Simulation summary

substitutional P on Si site 13 (6 Ti and 2 Si neighbors) in the film of the amorphous Ti$_{0.50}$Si$_{0.50}$/Si contact (sample 6) / r²SCAN / volume increase due to the dopant -0.257 Å^3 / E$_{res}$ after dopant removal 0.0012 eV / magnitude of the irreversible volume change left after dopant removal 0.12 Å^3
oxygen chemisorbed on a one-atom-thick copper overlayer on the (0001) face of ruthenium at +3 percent strain / HSE06 (VASP) / O adsorption energy (θ = 1/2 → 1 ML) 0.99 eV
O on Ir/Ru/Ir(111) (ε = +2%) / the mean of r²SCAN and BEEF-vdW / E$_{ads}$(O) at 1/4 ML -1.62 eV / adsorption energy of oxygen on increasing the coverage from 1/4 to 1/2 ML -1.05 eV / O adsorption energy (θ = 1/2 → 1 ML) -0.3 eV / work function shift at 1/4 ML coverage 0.09 eV / perpendicular stretch frequency ν$_⊥$ of O adatoms at 1/4 ML 469 cm-1 / surface–subsurface layer swap energy with adsorbed O -0.20 eV/atom
Σ11(332) grain boundary in Mo with C in hole 3 and O for its roomy atom and O for its tight atom / r²SCAN / grain boundary expansion 1.10 angstrom / resistance-area product 1.686 fΩ m²
O* on Rh_ML/Pt(111) after O$_2$ exposure (300 L, T = 600 K) / PET-MAD (a learned potential) / adsorption energy of the last O atoms added -1.89 eV / average adsorption energy E$_{ads}$ per oxygen adatom -2.79 eV
substitutional Sb on Si site 5, coordinated by 4 Ti and 2 Si, in atomic layer 1 of the Si$_{0.5}$Ge$_{0.5}$/amorphous Ti$_{0.50}$(Si,Ge)0.50 interface (wide sample 4) / HSE06 (our DFT code, unrelaxed, spin orbit: False) / segregation energy with respect to a bulk site -0.83 eV / ΔSBH for electrons -0.046 eV
Σ = 13 (510) molybdenum grain boundary with O in place of the tightly packed Mo atom / r²SCAN / segregation energy per defect -1.62 eV / interfacial energy of the grain boundary 0.93 J/m² / grain boundary expansion 0.640 angstrom
(10$\bar{1}$2) grain boundary in ruthenium doped interstitially with oxygen at position 1 / r²SCAN (our DFT code, on a learned potential's structure, mesh ang: 32) / segregation energy per defect -1.93 eV
Sn for Si in plane 1 (site 2, with 2 Ti and 2 Si as neighbours) at a contact of amorphous Ti0.50Si0.50 on Si, sample 10 / HSE06 (our DFT code, unrelaxed, k points: 2, spin orbit: False) / segregation energy with respect to a bulk site -0.92 eV / ΔSBH for electrons -0.005 eV
O on Ir(111) exposed to 100 L O$_2$ at 300 K / BEEF-vdW (VASP) / adsorption energy of the last O atoms added -0.62 eV / average adsorption energy E$_{ads}$ per oxygen adatom -1.26 eV
oxygen on Os(0001) at +5% strain / the mean of r²SCAN and BEEF-vdW / E$_{ads}$(O) at 1/4 ML -2.86 eV / adsorption energy of oxygen on increasing the coverage from 1/4 to 1/2 ML -2.23 eV / O adsorption energy (θ = 1/2 → 1 ML) -1.81 eV / work function shift at 1/4 ML coverage 0.00 eV / perpendicular stretch frequency ν$_⊥$ of O adatoms at 1/4 ML 441 cm-1 / surface–subsurface layer swap energy with adsorbed O 0.00 eV/atom
O$_2$ on 1 ML Pt/Ru(0001) (clean surface) / BEEF-vdW (Quantum ESPRESSO, free layers: 2, k points: 12, layers: 4) / O$_2$ dissociation barrier 0.85 eV / E$_{ads}$(O$_2$, dissociative) -0.45 eV / surface work function φ prior to O$_2$ adsorption 5.67 eV
(10$\bar{1}$5) grain boundary in ruthenium doped interstitially with sulfur at position 2 / r²SCAN (our DFT code, on a learned potential's structure, grain ang: 13.5, mesh ang: 32, relaxed ang: 10) / segregation energy per defect -1.93 eV
S for Si in plane 1 (site 3, with 2 Ti, 2 Ge and 1 Si as neighbours) at a contact of amorphous Ti0.50(Si,Ge)0.50 on Si0.5Ge0.5, wide sample 3 / r²SCAN / volume increase due to the dopant 4.07 Å^3 / E$_{res}$ after dopant removal -0.00026 eV / magnitude of the irreversible volume change left after dopant removal 0.045 Å^3
O on Zr(0001) exposed to 100 L O$_2$ at 250 K / kinetic Monte Carlo on the mean of r²SCAN and BEEF-vdW (remark: a bulk oxide is more stable) / oxygen coverage θ$_O$ 1 ML
Ga in place of Ge in the film of an a-Ti$_{0.50}$(Si,Ge)0.50-on-Si$_{0.5}$Ge$_{0.5}$ contact (site 15 of wide sample 4, coordination 5 Ti + 2 Ge + 2 Si) / HSE06 + spin-orbit coupling / segregation energy with respect to a bulk site -0.83 eV / ΔSBH for electrons -0.002 eV
the insertion of Al(OH) into HOH2Si-SeH / CCSD(T) at the basis limit / BE of the complex 30.14 kJ/mol / energy barrier of the insertion reaction 69.22 kJ/mol / reaction energy ΔE -108.66 kJ/mol
reaction in which BBr inserts into the bond between H$_3$Si and SiH$_2$Cl / CCSD(T) at the basis limit / energy barrier of the insertion reaction 21.03 kJ/mol / reaction energy ΔE -231.39 kJ/mol
C2F4 leaving F3Si-CF2CF3 / MP2 (Psi4, basis: jun-cc-pV(Q+d)Z) / ΔE‡ 2.001 eV
O/Re(0001) at +2% strain / HSE06 (VASP) / E$_{ads}$(O) at 1/4 ML -3.85 eV / adsorption energy of oxygen on increasing the coverage from 1/4 to 1/2 ML -3.77 eV / work function shift at 1/4 ML coverage 0.10 eV
O on Re/Rh/Re(0001) (ε = +3%) / r²SCAN (VASP, free layers: 3, k points: 12, layers: 6, spin orbit: False) / E$_{ads}$(O) at 1/4 ML -4.00 eV / adsorption energy of oxygen on increasing the coverage from 1/4 to 1/2 ML -3.69 eV / O adsorption energy (θ = 1/2 → 1 ML) -3.37 eV
Si(III)-O-Si(IV) migration pathway for silicon at the SiO$_2$/Si(001) interface (model A, across 1, Si-O-Si = 118°) / HSE / activation barrier E$_a$ for the diffusion jump 0.71 eV
boron impurity occupying silicon site 1 in plane 2, surrounded by 4 Si, at an amorphous Ti$_{0.50}$Si$_{0.50}$ contact on silicon (sample 22) / r²SCAN / volume increase due to the dopant -8.69 Å^3 / E$_{res}$ after dopant removal 0.00047 eV / magnitude of the irreversible volume change left after dopant removal 0.026 Å^3
tin impurity occupying silicon site 1 in plane 2, surrounded by 4 Si, at an amorphous Ni$_{0.50}$Si$_{0.50}$ contact on silicon (sample 4) / HSE06 + spin-orbit coupling / segregation energy with respect to a bulk site 0.03 eV / ΔSBH for electrons -0.039 eV
reaction in which CHBr inserts into the bond between H$_3$Si and SiH$_3$ / CCSD(T) at the basis limit / energy barrier of the insertion reaction 2.99 kJ/mol / reaction energy ΔE -399.03 kJ/mol / singlet-triplet energy gap ΔE$_{ST}$ of the attacker 28.34 kJ/mol
Sn-doped a-Ti$_{0.50}$(Si,Ge)0.50/Si$_{0.5}$Ge$_{0.5}$ contact sample 13 (dopant on Si site 1, plane 3, coordination: 1 Ge + 3 Si) / r²SCAN (our DFT code, on VASP's structure, force limit: 0.01, spin orbit: False) / segregation energy with respect to a bulk site 0.05 eV / ΔSBH for electrons 0.059 eV
compound HF$_2$Si–OSiF$_3$ / CCSD(T) at the basis limit / Si–O bond dissociation energy 6.590 eV / energy of reaction with atomic F -0.569 eV / reaction energy with a CF radical -1.014 eV
oxygen on a monolayer of Pt on Os(0001) at +4.5% strain / the mean of r²SCAN and BEEF-vdW / E$_{ads}$(O) at 1/4 ML -0.84 eV / adsorption energy of oxygen on increasing the coverage from 1/4 to 1/2 ML -0.56 eV / O adsorption energy (θ = 1/2 → 1 ML) 0.48 eV / perpendicular stretch frequency ν$_⊥$ of O adatoms at 1/4 ML 413 cm-1 / surface–subsurface layer swap energy with adsorbed O 0.17 eV/atom
S_Si defect coordinated to 6 Ti and 2 Si at site 3 in plane 1 of Si/a-Ti$_{0.50}$Si$_{0.50}$ junction sample 11 / a tunnelling model on HSE06 + spin-orbit coupling / log₁₀[ρ$_c$/(Ω cm²)] -8.82
oxygen on a monolayer of Ag on Au(111) at +5% strain / the mean of r²SCAN and BEEF-vdW / E$_{ads}$(O) at 1/4 ML -0.70 eV / adsorption energy of oxygen on increasing the coverage from 1/4 to 1/2 ML 0.33 eV / surface–subsurface layer swap energy with adsorbed O -0.026 eV/atom
the insertion of AlCl into H3Si-SnH3 / CCSD(T) at the basis limit / energy barrier of the insertion reaction 85.88 kJ/mol / reaction energy ΔE -79.83 kJ/mol / singlet-triplet energy gap ΔE$_{ST}$ of the attacker 290.86 kJ/mol
O$_2$ on O-precovered Rh(111) (θ$_O$ = 3/8 ML, O away from the pair) / r²SCAN (our DFT code) / O$_2$ dissociation barrier 0.00 eV / E$_{ads}$(O$_2$, dissociative) -2.46 eV / surface work function φ prior to O$_2$ adsorption 6.04 eV